Simulation summary

iron aluminum germanide Fe₃AlGe (R-3m)
functional: DFT (PBEsol)
polycrystalline shear wave velocity: 3.284 km/s
Debye temperature derived from elastic moduli: 466.8 K

ordered RbPt₂Se₁.₅S₁.₅ (P1)
functional: PET-OMat-S+D3(BJ) (machine-learned potential)
polycrystalline shear wave velocity: 1.494 km/s
Debye temperature derived from elastic moduli: 170.2 K

BeCdSnPbAs₄ (I-4)
functional: MACE-MPA-0 (machine-learned potential)
polycrystalline shear wave velocity: 1.835 km/s
Debye temperature derived from elastic moduli: 205.9 K

Hf2ZrVMn2Si4 (Cm)
functional: DFT (r2SCAN)
polycrystalline shear wave velocity: 3.562 km/s
Debye temperature derived from elastic moduli: 475.4 K

Pt-Co-Cu compound Pt₂Co₅Cu (Cmmm)
functional: EAM (force field)
polycrystalline shear wave velocity: 2.046 km/s
Debye temperature derived from elastic moduli: 301.0 K

ordered PtTe₀.₇₅Se₁.₂₅ (Pm)
functional: PET-OMAD-S (machine-learned potential)
polycrystalline shear wave velocity: 1.704 km/s
Debye temperature derived from elastic moduli: 204.5 K

ordered Ta₁.₅Nb₁.₅W₂Mo₂ (Cmmm)
functional: PET-MAD-S 1.6 (machine-learned potential)
polycrystalline shear wave velocity: 2.370 km/s
Debye temperature derived from elastic moduli: 308.2 K

Mn-Cr-Pt compound MnCr₃Pt₁₂ (Im-3m)
functional: DFT (PBEsol)
polycrystalline shear wave velocity: 2.389 km/s
Debye temperature derived from elastic moduli: 327.3 K

Ta-Nb-Pb compound Ta₇NbPb (Imm2)
functional: SevenNet-0 (machine-learned potential)
polycrystalline shear wave velocity: 1.216 km/s
Debye temperature derived from elastic moduli: 155.1 K

tantalum chromium phosphide TaCrP (P-62m)
functional: DFT (PBEsol)
polycrystalline shear wave velocity: 3.319 km/s
Debye temperature derived from elastic moduli: 469.5 K

ordered Ba₀.₅Sr₀.₅PtTe (Imm2)
functional: DFT (PBEsol)
polycrystalline shear wave velocity: 1.741 km/s
Debye temperature derived from elastic moduli: 193.5 K

Mn-Cu-Ga compound MnCuGa (P6₃/mmc)
functional: DFT (PBEsol)
polycrystalline shear wave velocity: 2.943 km/s
Debye temperature derived from elastic moduli: 418.5 K

ScAsO4 (Cmcm)
functional: DFT (PBEsol)
polycrystalline shear wave velocity: 3.455 km/s
Debye temperature derived from elastic moduli: 488.5 K

yttrium bismuth telluride Y₄BiTe₃ (Cmmm)
functional: DFT (PBEsol)
polycrystalline shear wave velocity: 2.066 km/s
Debye temperature derived from elastic moduli: 224.7 K

ordered Cs₂Ba₀.₅Sr₀.₅CdAs₂ (I-42m)
functional: DFT (PBEsol)
polycrystalline shear wave velocity: 1.436 km/s
Debye temperature derived from elastic moduli: 145.3 K
reciprocal of the direction-averaged inverse hole effective mass: 2.033 m₀

ordered SrSn₀.₇₅Si₀.₁₂₅Ge₀.₁₂₅ (Fmm2)
functional: MACE-MPA-0 (machine-learned potential)
polycrystalline shear wave velocity: 2.125 km/s
Debye temperature derived from elastic moduli: 218.0 K

Mg₄WTe₃O₁₆ (C2)
functional: PET-OMat-S+D3(BJ) (machine-learned potential)
polycrystalline shear wave velocity: 3.650 km/s
Debye temperature derived from elastic moduli: 540.2 K

FeCo4Pd2Pt3 (Pmm2)
functional: EAM (force field)
polycrystalline shear wave velocity: 2.143 km/s
Debye temperature derived from elastic moduli: 306.2 K

SrAu₂SiTe₃Se (P1)
functional: DFT (PBEsol)
remark: doubtful: two programs disagree under PBEsol
polycrystalline shear wave velocity: 1.095 km/s
Debye temperature derived from elastic moduli: 119.1 K

ordered CdS₀.₇₅Te₀.₂₅ (Cm)
functional: DFT (PBEsol)
polycrystalline shear wave velocity: 1.733 km/s
Debye temperature derived from elastic moduli: 194.2 K

ordered Cd₀.₂Hg₀.₄Zn₀.₄S (Cm)
functional: PET-OMat-S (machine-learned potential)
polycrystalline shear wave velocity: 1.983 km/s
Debye temperature derived from elastic moduli: 229.9 K

lutetium niobium vanadium oxide Lu₂NbVO₈ (I-4m2)
functional: MACE-MPA-0 (machine-learned potential)
polycrystalline shear wave velocity: 2.522 km/s
Debye temperature derived from elastic moduli: 353.4 K

ordered Ta₀.₅Nb₁.₅NiSi₂ (Cm)
functional: MACE-MPA-0 (machine-learned potential)
polycrystalline shear wave velocity: 3.982 km/s
Debye temperature derived from elastic moduli: 544.8 K

ordered Cd₀.₂₅Hg₀.₂₅Zn₀.₅Te₀.₇₅Se₀.₂₅ (Pm)
functional: GAM
polycrystalline shear wave velocity: 1.653 km/s
Debye temperature derived from elastic moduli: 170.6 K

ordered Cd₀.₄Hg₀.₄Zn₀.₂Se₀.₄S₀.₆ (Cm)
functional: MACE-MPA-0 (machine-learned potential)
polycrystalline shear wave velocity: 1.615 km/s
Debye temperature derived from elastic moduli: 180.9 K

cobalt nickel boride CoNi₃B₄ (Cm)
functional: MACE-MPA-0 (machine-learned potential)
polycrystalline shear wave velocity: 3.901 km/s
Debye temperature derived from elastic moduli: 652.3 K

Co-Cu-Ni compound Co₃Cu₄Ni (Pm)
functional: EAM (force field)
polycrystalline shear wave velocity: 2.695 km/s
Debye temperature derived from elastic moduli: 398.1 K

Fe-Sn-Pb compound Fe₂Sn₃Pb (Fmm2)
functional: SevenNet-l3i5 (machine-learned potential)
polycrystalline shear wave velocity: 1.417 km/s
Debye temperature derived from elastic moduli: 175.1 K

ordered Zn₀.₅Cd₀.₅S₀.₂₅Se₀.₂₅Te₀.₅ (Amm2)
functional: SevenNet-l3i5 (machine-learned potential)
polycrystalline shear wave velocity: 1.787 km/s
Debye temperature derived from elastic moduli: 195.2 K

ordered CdSn₀.₅Ge₀.₅PAs (C2)
functional: MACE-MPA-0 (machine-learned potential)
polycrystalline shear wave velocity: 1.951 km/s
Debye temperature derived from elastic moduli: 220.1 K

ordered Li₂Zr₀.₅Ti₀.₅O₃ (C2)
functional: DFT (PBEsol)
polycrystalline shear wave velocity: 4.449 km/s
Debye temperature derived from elastic moduli: 699.7 K

ordered WAl₀.₇₅In₀.₂₅O₄ (P-1)
functional: CHGNet 0.3.0 (machine-learned potential)
polycrystalline shear wave velocity: 2.875 km/s
Debye temperature derived from elastic moduli: 429.6 K